First-principles data

With PBEsol on HSE06 geometries, we obtain for the Mn_Ga-Fᵢ associate in GaN (charge -1, spin 2, about Cs symmetry, nucleus: Ga with 4 N at 1.94 to 1.96 Å, 3.2 Å from the atom with the most spin) a quadrupole coupling eQVzz/h of ⁶⁹Ga of -4.24 MHz and a net spin on the atom (in its Voronoi cell) of 0.010 electrons.
With r2SCAN on HSE06 geometries, we obtain for the Cl_O-N_O associate in monoclinic Ga₂O₃ (charge +1, spin 1/2, on the O site with 3 Ga at a mean 1.91 Å and the O site with 3 Ga at a mean 1.87 Å, about C1 symmetry, nucleus: Ga with 3 O at 1.83 to 1.86 Å and 1 N at 1.90 Å, 1.9 Å from the atom with the most spin) a quadrupole coupling eQVzz/h of ⁶⁹Ga of 13.7 MHz and a net spin on the atom (in its Voronoi cell) of -0.004 electrons.